DFT-HSE06 predicts that a (10-11)-oriented Co2Al3 surface (space group R-3m, #166) (slab thickness = 9.4 Å) has a net magnetization of 0.5 μ_B/atom.
HISS predicts that a (11-20)-oriented Na2TaVSe4 surface (space group P-6m2, #187) (slab thickness = 8.6 Å) has a net magnetization of 0.2 μ_B/atom.
DFT-PBEsol gives a (110)-oriented MnCo5 surface (space group P4/mmm, #123) (slab thickness = 3.4 Å) a net magnetization of 2.0 μ_B/atom.
DFT-r2SCAN gives the (110) surface of V2Au3 (space group P4/nmm) (9.3 Å film) (remark: not the ground state; doubtful: the cells may be in different spin or electronic states, so their differences needn't come from the stated change) a net magnetization of 0.6 μ_B/atom.
DFT-PBEsol predicts that a (11-20) surface slab of Rb2K2BeAs2 (~8 Å thick, indexed on the ordered crystal's axes, outermost Be replaced by Fe) has a net magnetization of 0.4 μ_B/atom.
DFT-r2SCAN gives Fe2CoNiGe8 (space group Immm, #71) a net magnetization of 0.1 μ_B/atom.
DFT-PBEsol predicts that FeMo3B4 (space group Pm) has a net magnetization of 0.2 μ_B/atom.
PBEsol+U predicts that a (11-20)-oriented KGdS2 surface (space group R-3m, #166) (slab thickness = 8.1 Å) has a net magnetization of 1.8 μ_B/atom.
DFT-PBEsol predicts that a (001) film of NiPt (about 8 Å thick, with Ru for the outermost Ni) (remark: doubtful) has a net magnetization of 0.3 μ_B/atom.
DFT-PBEsol predicts that a (111)-oriented HoTl3 surface (space group Pm-3m, #221) (slab thickness = 10.8 Å) has a net magnetization of 0.9 μ_B/atom.
optB88-vdW gives a (101)-oriented FeIr3Ga2 surface (space group P4/mmm, #123) (slab thickness = 5.7 Å) a net magnetization of 0.6 μ_B/atom.
DFT-HSE06 gives a (100)-oriented CaMnFeSi2 surface (space group I-4m2, #119) (slab thickness = 5.8 Å) a net magnetization of 1.2 μ_B/atom.